At the DFT (r2SCAN) level, orthorhombic CuPd₅Y₆ (Cmmm) shows a σ_abs/V for a small spherical nanoparticle in water at λ = 400–700 nm of 32 μm²/μm³ and a σ_abs/V for a small spherical nanoparticle in water at λ = 700–1350 nm of 8.6 μm²/μm³.